DFT results

formula & case & method & remark & result \\
\hline
w-AlN with 12.5% of the cation sites occupied by Mg and 12.5% by Hf (dopants in every other c-plane only) & no external stress, supercell composition Al36Mg6Hf6N48, one polar domain & r2SCAN+rVV10 & not checked against measurements & elastic stiffness constant C11 332 GPa; elastic stiffness constant C12 135 GPa; elastic stiffness constant C13 118 GPa; elastic stiffness constant C33 289 GPa; elastic stiffness constant C44 98 GPa \\
polar orthorhombic (Pca21) ZrO2 with La on 6.25% of the cation sites and compensating vacancies on 1.56% of the O sites & (001) film at +2% biaxial strain, one quasi-random Zr30La2O63 cell, single domain, axis 1 the long one and 3 along the polarization as counted from fluorite & r2SCAN+rVV10 & not checked against measurements & elastic stiffness constant C11 221 GPa; elastic stiffness constant C22 327 GPa; elastic stiffness constant C33 321 GPa; elastic stiffness constant C23 102 GPa; elastic stiffness constant C13 66 GPa; elastic stiffness constant C12 66 GPa \\
polar orthorhombic (Pca21) Hf0.5Zr0.5O2 with Y on 6.25% of the cation sites and compensating vacancies on 1.56% of the O sites & (001) film at +3% biaxial strain, one quasi-random Hf15Zr15Y2O63 cell, single domain, axis 1 the long one and 3 along the polarization as counted from fluorite & DFT-PBEsol & not checked against measurements & elastic stiffness constant C11 151 GPa; elastic stiffness constant C22 317 GPa; elastic stiffness constant C33 312 GPa; elastic stiffness constant C23 94 GPa; elastic stiffness constant C13 47 GPa; elastic stiffness constant C12 29 GPa \\
B-substituted wurtzite AlN (4.17% cation-site substitution) & (0001) film, -3% biaxial strain, one Al46B2N48 SQS, single-domain & r2SCAN+rVV10 & not checked against measurements & elastic stiffness constant C11 479 GPa; elastic stiffness constant C12 191 GPa; elastic stiffness constant C13 115 GPa; elastic stiffness constant C33 480 GPa; elastic stiffness constant C44 112 GPa \\
ZrO2 (polar orthorhombic Pca2₁) doped with Nd on 6.25% of the cation sublattice and charge-balanced by vacancies on 1.56% of O sites & coherently strained (001) film, +2% biaxial, disorder represented by one Zr30Nd2O63 quasirandom cell, single ferroelectric domain, 1-axis long, 3-axis parallel to the fluorite-referenced polarization & DFT (LDA) & not checked against measurements & elastic stiffness constant C11 290 GPa; elastic stiffness constant C22 348 GPa; elastic stiffness constant C33 322 GPa; elastic stiffness constant C23 111 GPa; elastic stiffness constant C13 95 GPa; elastic stiffness constant C12 101 GPa \\
polar orthorhombic (Pca21) ZrO2 with Gd on 6.25% of the cation sites and compensating vacancies on 1.56% of the O sites & (001) film at 0% biaxial strain, one quasi-random Zr30Gd2O63 cell, single domain, axis 1 the long one and 3 along the polarization as counted from fluorite & DFT-PBEsol & not checked against measurements & elastic stiffness constant C11 344 GPa; elastic stiffness constant C22 366 GPa; elastic stiffness constant C33 369 GPa; elastic stiffness constant C23 131 GPa; elastic stiffness constant C13 118 GPa; elastic stiffness constant C12 145 GPa \\
polar orthorhombic (Pca21) ZrO2 with Ge on 6.25% of the cation sites & coherently strained (001) film, -2% biaxial, disorder represented by one Zr30Ge2O64 quasirandom cell, single ferroelectric domain, 1-axis long, 3-axis parallel to the fluorite-referenced polarization & DFT-PBEsol & not checked against measurements & elastic stiffness constant C11 390 GPa; elastic stiffness constant C22 374 GPa; elastic stiffness constant C33 398 GPa; elastic stiffness constant C23 144 GPa; elastic stiffness constant C13 125 GPa; elastic stiffness constant C12 174 GPa \\
La-doped ferroelectric orthorhombic ZrO2 (Pca2_1) with 12.5% of the cations substituted, the dopants clustered on neighboring sites and charge-compensating vacancies on 3.12% of the O sites & σ = 0, Zr28La4O62 simulation cell, monodomain, direction 1 = longest axis, direction 3 = +P defined from the fluorite structure & r2SCAN+rVV10 & not checked against measurements; the polar phase is strongly distorted & elastic stiffness constant C11 286 GPa; elastic stiffness constant C22 359 GPa; elastic stiffness constant C33 362 GPa; elastic stiffness constant C23 139 GPa; elastic stiffness constant C13 96 GPa; elastic stiffness constant C12 131 GPa \\
wurtzite AlN alloyed with Ca and Ge at 25% and 25% of the cation sites, respectively & unstressed single-domain crystal, disorder represented by a single Al24Ca12Ge12N48 quasirandom cell & DFT-HSE06 & not checked against measurements & elastic stiffness constant C11 260 GPa; elastic stiffness constant C12 120 GPa; elastic stiffness constant C13 102 GPa; elastic stiffness constant C33 254 GPa; elastic stiffness constant C44 81 GPa \\
Al-doped ferroelectric orthorhombic HfO2 (Pca2_1) with 12.5% of the cations substituted, the dopants clustered on neighboring sites and charge-compensating vacancies on 3.12% of the O sites & σ = 0, Hf28Al4O62 simulation cell, monodomain, direction 1 = longest axis, direction 3 = +P defined from the fluorite structure & DFT-r2SCAN & not checked against measurements & elastic stiffness constant C11 301 GPa; elastic stiffness constant C22 374 GPa; elastic stiffness constant C33 369 GPa; elastic stiffness constant C23 124 GPa; elastic stiffness constant C13 83 GPa; elastic stiffness constant C12 125 GPa \\
wurtzite AlN alloyed with Mg and Zr at 16.7% and 16.7% of the cation sites, respectively & (0001) film, -3% biaxial strain, one Al32Mg8Zr8N48 SQS, single-domain & DFT-r2SCAN & not checked against measurements & elastic stiffness constant C11 333 GPa; elastic stiffness constant C12 160 GPa; elastic stiffness constant C13 121 GPa; elastic stiffness constant C33 309 GPa; elastic stiffness constant C44 78 GPa \\
polar orthorhombic (Pca21) ZrO2 with Al on 3.12% of the cation sites, Y on 3.12% of the cation sites and compensating vacancies on 1.56% of the O sites & stress-free, one quasi-random Zr30AlYO63 cell, single domain, axis 1 the long one and 3 along the polarization as counted from fluorite & DFT-PBEsol & not checked against measurements & elastic stiffness constant C11 324 GPa; elastic stiffness constant C22 363 GPa; elastic stiffness constant C33 360 GPa; elastic stiffness constant C23 124 GPa; elastic stiffness constant C13 102 GPa; elastic stiffness constant C12 131 GPa \\